Calculated properties

compound & symmetry & case & theory & remark & result \\
\hline
the gas-phase abstraction Mo((CH3)3CN)2Cl2 + H → Mo(CH3C(CH2)(CH3)N)((CH3)3CN)Cl2 + H2 & - & - & ωB97M-V//ωB97X-D3(BJ) & this method missed its lab check on transition metals' reaction enthalpies; a species has a lower, rearranged form & enthalpy change from reactants to products at 298 K -2.5 kJ mol⁻¹; reaction Gibbs energy ΔrG at 100 °C and 1 bar -13.7 kJ mol⁻¹; reaction Gibbs energy ΔrG at 200 °C and 1 bar -17.0 kJ mol⁻¹; reaction Gibbs energy ΔrG at 300 °C and 1 bar -20.4 kJ mol⁻¹; reaction Gibbs energy ΔrG at 400 °C and 1 bar -23.9 kJ mol⁻¹ \\
a parallel bilayer of GaSe-type AlS sliding from AbbA BccB to AbbA CaaC stacking & - & sites lettered from the bottom, anions in capitals & optB86b-vdW & not checked against measurements; this method probably binds layers somewhat too strongly & Eb 19.68 meV/Å^2; energy barrier to lateral sliding of the layers 12.20 meV per unit cell; interlayer slip barrier per unit interface area 1.111 meV/Å^2 \\
α-Al₂O₃ & R3̄c & Ag substitutional on Al (Ag_Al), charge -1, spin 1/2, about C1 symmetry, nucleus: Ag with 6 O at 2.02 to 2.31 Å, part of the defect and with the most spin & HSE06 & transition-metal guests' couplings missed their lab check; the orbital term is left out, and may be large & ¹⁰⁷Ag A-tensor principal component (smallest in magnitude) 22.2 MHz; principal ¹⁰⁷Ag hyperfine coupling constant of intermediate magnitude 115 MHz; largest-magnitude principal value of A(¹⁰⁷Ag) 148 MHz; core-polarization contribution to the ¹⁰⁷Ag Fermi-contact hyperfine term 21.5 MHz \\
interstitial H near the interface of HfO2/SiO2 on Si0.75Ge0.25(001) strained to Si & - & 0.6 Å into the Si0.75Ge0.25 from interface 1, the upper (001) face of Si0.75Ge0.25 against SiO2, bonded to 2 Si at charge +1, bonded to 1 Si at charge -1, Fermi level at the VBM of Si0.75Ge0.25, against H2 molecules & HSE06 & one site in one model; its rebonding leaves an atom further out short of a bond; not checked against measurements & E_f (q = -1) 1.64 eV \\
a-SiO_x with x = 1.75 (simulation cell: Si₄₀O₇₀) & - & reaction Si-Si + NH3 → Si-NH2 + H-Si of one molecule with one Si-Si bond, at one 2.37 Å bond picked for a low transition state, with the attacked Si bonded to 3 O and 1 Si, and the leaving Si to 3 O and 1 Si at angles of 107°, 110° and 112° to the bond & r²SCAN on r²SCAN+rVV10 geometries & barely checked against measurements; the glass is a bond-switching model; probably about 0.2 eV too low, to judge by coupled cluster on molecules & saddle-point energy (isolated molecule + pristine glass taken as zero) 1.58 eV; ETS − E(lowest state of the molecule beside the bond) 2.02 eV \\
substitutional carbon defect (C_Si) near the Al₂O₃-on-SiC interface (4H polytype, (0001) plane) & - & 3.4 Å into the 4H-SiC from interface 1, the Si face, (0001), of 4H-SiC against Al2O3, at a site bonded to 4 C & HSE06 & one site in one model; this method missed its lab check & C1̄3 A_iso for the atom with the most unpaired spin in the +1 charge state 85.5 MHz \\
clean NiAl(110) surface & - & ordered monolayer of the thiol C6H5F9S (R-SH → RS* + ½ H2, R = 1H,1H,2H,2H-perfluorohexyl), 2.89 molecules per nm², 1 per cell & optB88-vdW on rev-vdW-DF2 geometries & this kind of calculation missed its lab check; such changes were mostly too negative; noisy by about 0.05 eV & work function change upon coating -0.08 eV \\
dimerized Si(100) slab (2×1 reconstruction, one terminal H per dimer atom) & - & band of the Mo-Si stretch of Si bonded to Mo and three Si (mixed with the motion of the slab's own bonds; one mode per cell) at the reacting site after the step Si-H* + Mo(NtBu)2(NMe2)2 → Si-Mo(NtBu)2(NMe2)* + HNMe2, 1.2 nm² cell & r²SCAN+rVV10 & not checked against measurements; the product may have lower forms & out-of-plane IR intensity per cell 0.0 km/mol \\
a-InGaO (In:Ga = 1:5) & - & O atom (bonded to 3 Ga; 3.12 Å from the defect) at interstitial H (charge -1; as a hydroxyl; nearest metals Ga at 2.5 Å, Ga at 2.5 Å, Ga at 2.6 Å, Ga at 2.6 Å and Ga at 3.0 Å) & r2SCAN & not checked against measurements; a learned potential made the glass; metals trap two of the electrons, and in HSE06 such forms are almost never as stable as charge +1; without the cell's charged background, about 0.2 eV higher per unit of positive charge; with the core hole its sign may differ & ΔEB(O 1s, initial state) with respect to the pristine-film O average -0.17 eV; O 1s binding energy shift without final-state effects, relative to the same atom in the absence of the defect 0.04 eV \\
Sn-segregated Mo(110)/Ru(0001) coincidence interface & - & substituting for Mo 1.2 Å from the interface plane, one solute atom per 1.05 nm², matched at 15:16 surface cells, rotated by 24.7°, Ru strained by 3% and 0.9% & r2SCAN & not checked against measurements; an idealized interface, with no sites tried inside the Ru & segregation energy relative to a substitutional site in bulk Mo (negative = favorable segregation) -0.44 eV \\
amorphous mixed oxide of indium, gallium and zinc in the atomic proportions 3:2:1 & - & O atom (bonded to 4 In; 3.77 Å from the defect) at interstitial H (charge -1; as a hydroxyl; nearest metals In at 2.5 Å, In at 2.6 Å, Ga at 2.6 Å, In at 2.6 Å and In at 2.8 Å) & r2SCAN & such values missed their lab check; a learned potential made the glass; it may ionize in a larger cell; metals trap two of the electrons, and in HSE06 such forms are almost never as stable as charge +1 & ¹⁷O NMR quadrupolar coupling parameter C_Q 1.79 MHz; quadrupole asymmetry parameter η 0.87 \\
SiO₂ on polar-face GaN & - & N atom (bonded to 1 Si at 1.85 Å and 3 Ga at 1.94 to 2.00 Å; bonded to the added Si; 1.4 Å into the GaN from the interface at the Ga face (0001) of GaN) at a Ga dangling bond (backed by three N) with Si in place of the Ga (charge 0; 0.6 Å into the GaN from the interface at the Ga face (0001) of GaN) in a stack & PBEsol ΔSCF on HSE06 geometries & atoms' shifts narrowly missed their lab check; one small model of the interface & N 1s core-level shift relative to the mean binding energy inside defect-free GaN -0.24 eV; ΔE_init(N 1s) relative to the mean binding energy inside defect-free GaN -0.21 eV; core-hole relaxation part of the N 1s chemical shift with respect to the mean line inside the defect-free GaN -0.03 eV \\